Simulation summary

In₄S₂Te₃Se (space group P1), (010) plane strained biaxially by +2%, remaining dimensions unchanged / PBEsol / lowest zone-center optical phonon frequency (negative if imaginary) 31.74 cm^-1
TiBiS2 (space group P-6m2), +3.6% shear strain between [11-20] and [0001] / PET-OMat-S (machine-learned potential) / lowest zone-center optical phonon frequency (negative if imaginary) 45.80 cm^-1
ZrSnO₄ (space group I-4m2) / PBEsol / lowest zone-center optical phonon frequency (negative if imaginary) 138.7 cm^-1 / direction-averaged lattice contribution to the thermal conductivity at 300 K 16.76 W m-1 K-1 / basal-plane (⊥ c) lattice thermal conductivity at T = 300 K 20.14 W m-1 K-1 / κ_l,avg (300 K, no isotope scattering) 17.02 W m-1 K-1
SrZn2Ga3 (space group P6/mmm) / PBEsol / lowest zone-center optical phonon frequency (negative if imaginary) 63.60 cm^-1 / ρ_ph(300 K) in the ab plane 14.36 micro-ohm cm / 300 K lattice-scattering resistivity along c 11.90 micro-ohm cm / λ 0.664 / electron mean free path at 300 K 8.015 nm
RbKLi2Se2 (space group P4mm), +1.5% biaxial strain in the (110) plane / r2SCAN+D3(BJ) / lowest zone-center optical phonon frequency (negative if imaginary) 75.71 cm^-1 / orientationally averaged electronic relative permittivity ε_r,∞ 3.739 / static refractive index n(0) averaged over directions 1.934
Zn₆S₃Se₂Te (space group P3m1), +0.75% (0001) biaxial strain / HSE06 / lowest zone-center optical phonon frequency (negative if imaginary) 32.98 cm^-1
Zr₂TiRh (space group P4/mmm) / HSE06 / lowest zone-center optical phonon frequency (negative if imaginary) 105.8 cm^-1
HfMoS3Te (space group P3m1) / r2SCAN+rVV10 / lowest zone-center optical phonon frequency (negative if imaginary) 23.25 cm^-1
BaGa (space group R-3m), +3% uniaxial strain parallel to [11-20] / r²SCAN / lowest zone-center optical phonon frequency (negative if imaginary) 30.67 cm^-1
BaFeO₃ (space group Pm-3m), -1.5% (001) biaxial strain / PET-OMat-S (machine-learned potential) / lowest zone-center optical phonon frequency (negative if imaginary) 164.6 cm^-1
MgZnHfTiN₄ (space group P2/m), (001) plane strained biaxially by +2.4%, remaining dimensions unchanged / r²SCAN / lowest zone-center optical phonon frequency (negative if imaginary) -248.9 cm^-1
Sn₃PbSi₂ (space group Imm2), +1.2% (100) biaxial strain / PET-OMat-S (machine-learned potential) / lowest zone-center optical phonon frequency (negative if imaginary) 33.83 cm^-1
Hf2S (space group P63/mmc), +2.4% biaxial strain in the (10-10) plane, other dimensions held / HSE06 / lowest zone-center optical phonon frequency (negative if imaginary) 72.46 cm^-1
MnCo2Sn (space group Fm-3m), +3.38% shear strain between [110] and [001] / PBEsol / lowest zone-center optical phonon frequency (negative if imaginary) 200.1 cm^-1
CaCu₂Zn₂B (space group P4/mmm) / PBEsol / lowest zone-center optical phonon frequency (negative if imaginary) -95.46 cm^-1
In3AlS6 (space group Cm) / HSE06+D3(BJ) / lowest zone-center optical phonon frequency (negative if imaginary) -44.24 cm^-1
CaLa₂SiO₆ (space group R-3) / r²SCAN / lowest zone-center optical phonon frequency (negative if imaginary) 85.14 cm^-1 / orientationally averaged electronic relative permittivity ε_r,∞ 4.341 / static refractive index n(0) averaged over directions 2.084 / refractive index difference n_e − n_o -0.055
AgNCO (space group P2₁/m), +1% (001) biaxial strain / LDA / lowest zone-center optical phonon frequency (negative if imaginary) 33.60 cm^-1
Ga₃AlN₂P₂ (space group Cm), under uniaxial strain of +1.5% in the [010] direction, other dimensions fixed / PBEsol / lowest zone-center optical phonon frequency (negative if imaginary) 79.51 cm^-1
SrHOCl (space group P63mc) / r²SCAN / lowest zone-center optical phonon frequency (negative if imaginary) 48.11 cm^-1 / orientationally averaged electronic relative permittivity ε_r,∞ 2.635 / static refractive index n(0) averaged over directions 1.623 / refractive index difference n_e − n_o -0.019
NbTi₃C₂Si₂ (space group Pmm2) / PBEsol / lowest zone-center optical phonon frequency (negative if imaginary) 55.16 cm^-1
ScCo₂Sn (space group Fm-3m), at 10 gigapascals / HISS (remark: doubtful) / lowest zone-center optical phonon frequency (negative if imaginary) 181.8 cm^-1
Ti₆Mn₄CoPd (space group I4/mmm) / PBEsol / lowest zone-center optical phonon frequency (negative if imaginary) 85.19 cm^-1
LaNiBi (space group P63/mmc) / PBEsol / lowest zone-center optical phonon frequency (negative if imaginary) -67.28 cm^-1
ScTaO₄ (space group I-4m2), -1.5% uniaxial strain parallel to [001] / PET-OMAD-S (machine-learned potential) / lowest zone-center optical phonon frequency (negative if imaginary) 104.4 cm^-1 / direction-averaged lattice contribution to the thermal conductivity at 300 K 13.04 W m-1 K-1 / basal-plane (⊥ c) lattice thermal conductivity at T = 300 K 17.34 W m-1 K-1 / lattice thermal conductivity parallel to c (300 K) 4.437 W m-1 K-1 / κ_l,avg (300 K, no isotope scattering) 13.04 W m-1 K-1
GaBAs2 (space group P3m1), -1.2% biaxial strain in the (0001) plane / PBEsol / lowest zone-center optical phonon frequency (negative if imaginary) 73.24 cm^-1 / direction-averaged lattice contribution to the thermal conductivity at 300 K 46.67 W m-1 K-1 / basal-plane (⊥ c) lattice thermal conductivity at T = 300 K 52.03 W m-1 K-1 / lattice thermal conductivity parallel to c (300 K) 35.94 W m-1 K-1 / κ_l,avg (300 K, no isotope scattering) 47.73 W m-1 K-1
Rb₂AgInI₄ (space group P2/m) / PBEsol / lowest zone-center optical phonon frequency (negative if imaginary) -34.03 cm^-1 / orientationally averaged electronic relative permittivity ε_r,∞ 4.447 / static refractive index n(0) averaged over directions 2.109
RbCrS₂ (space group R3m) / HSE06 / lowest zone-center optical phonon frequency (negative if imaginary) 84.34 cm^-1
ScIn₂GaN₄ (space group C2/m), (010) plane strained biaxially by +3%, remaining dimensions unchanged / PBEsol / lowest zone-center optical phonon frequency (negative if imaginary) -95.04 cm^-1
CdPb₅S₂Se₄ (space group P1) / PBEsol / lowest zone-center optical phonon frequency (negative if imaginary) 35.53 cm^-1
NiAs-type NbS, -2% uniaxial strain parallel to [1-100] / HISS / lowest zone-center optical phonon frequency (negative if imaginary) 157.2 cm^-1
GeSiC (space group Imm2), +3% uniaxial strain parallel to [100] / r²SCAN / lowest zone-center optical phonon frequency (negative if imaginary) 137.1 cm^-1